[r²SCAN+rVV10] As2 Ga3 Sb1 (Cc): formation energy per atom = -0.3 eV/atom
[DFT-r2SCAN] Ga1 W1 (Cmce): formation energy per atom = 0.0 eV/atom
[DFT-r2SCAN] Nd1 O5 Tb2 (R-3m): formation energy per atom = -3.4 eV/atom
[r²SCAN+rVV10] O3 Se1 Si1 Zn2 (Pbcm): formation energy per atom = -1.9 eV/atom
[r²SCAN+rVV10] Zr2WSe7 (P1): formation energy per atom = -1.1 eV/atom
[HSEsol] Ca1 Cs2 Se2 (Ibam): formation energy per atom = -1.6 eV/atom
[r²SCAN+rVV10] Mo6 Ni1 Te6 (C2/m): formation energy per atom = -0.2 eV/atom
[r²SCAN+rVV10] Ga1 N1 O6 Zn2 (P-62m): formation energy per atom = -1.0 eV/atom
[DFT-r2SCAN] CaAlO2 (Pc): formation energy per atom = -3.0 eV/atom
[DFT-r2SCAN] Ba2 Cr1 O6 Ru1 (P-3m1): formation energy per atom = -2.4 eV/atom
[DFT-r2SCAN] alpha-bismuth(III) oxide (P21/c): formation energy per atom = -1.3 eV/atom [measured: formation enthalpy = -573.9 kJ/mol]
[r²SCAN+rVV10] ordered NiHf0.5Zr0.5S3 (P3m1): formation energy per atom = -1.2 eV/atom
[DFT-r2SCAN] Ir7 Re1 (P4/mmm): formation energy per atom = -0.1 eV/atom
[DFT-r2SCAN] Al1 Ba2 Mn1 N3 (P-1): formation energy per atom = -0.9 eV/atom
[DFT-r2SCAN] Sc3Mn3Al7Si5 (P63/mmc): formation energy per atom = -0.5 eV/atom
[DFT-r2SCAN] Ba2Bi2OSe4 (P4/mmm): formation energy per atom = -1.2 eV/atom
[DFT-r2SCAN] Ag3 La1 Zn5 (Pnma), no spin: formation energy per atom = -0.2 eV/atom
[r²SCAN+rVV10] Bi4 O5 S1 (Ccc2): formation energy per atom = -1.2 eV/atom
[DFT-r2SCAN] Ca1 Se2 Ti1 (P2/c): formation energy per atom = -1.7 eV/atom
[r²SCAN+U] NaMnO2 (I41/amd): formation energy per atom = -2.0 eV/atom
[DFT-r2SCAN] Ga1 Sc1 Zn2 (Cm): formation energy per atom = -0.4 eV/atom
[r²SCAN+U] Mg2 O3 V1 (Ibam): formation energy per atom = -2.7 eV/atom
[DFT-r2SCAN] Li2 O3 Ta1 (P21/m): formation energy per atom = -2.6 eV/atom
[r²SCAN+U+rVV10] Li1 Ni3 O6 (C2/m): formation energy per atom = -1.0 eV/atom
[r²SCAN+U] Ga1 Mo1 Ni1 O4 (Imma): formation energy per atom = -1.8 eV/atom
[DFT-r2SCAN] rock-salt lanthanum arsenide: formation energy per atom = -1.8 eV/atom [measured: formation enthalpy = -73 kcal/mol (NaCl structure)]
[DFT-r2SCAN] O1 Zn2 (Pm): formation energy per atom = -1.1 eV/atom
[DFT-r2SCAN] Ge1 Rh2 Sn6 (P-3m1): formation energy per atom = -0.2 eV/atom
[DFT-r2SCAN] Li3Mn4N4 (I-42m): formation energy per atom = -0.5 eV/atom
[r²SCAN+rVV10] Ga2 S5 Ti1 (Pmma), no spin: formation energy per atom = -1.0 eV/atom
[r²SCAN+U] Li2FeF4 (Pbam): formation energy per atom = -2.9 eV/atom
[DFT-r2SCAN] Sn1 Ti2 Zn3 (Cmmm): formation energy per atom = -0.2 eV/atom